Computed values

HSE06 hybrid DFT gives Rh incorporated on the Ga sublattice (Rh_Ga) in ordered Ga0.875Al0.125As (space group #216) (chemically ordered alloy, 4a site, 4 As neighbors, mean bond length 2.46 Å) a nearest-neighbour Rh–As distance, charge state -2 of 2.40 Å and a Rh dopant offset from the lattice site at q = -2 of 0.12 Å.
HSE06 hybrid DFT gives Rh incorporated on the B sublattice (Rh_B) in cubic boron monoarsenide (space group #216) a nearest-neighbour Rh–As distance, charge state -1 of 2.26 Å and a Rh dopant offset from the lattice site at q = -1 of 0.28 Å.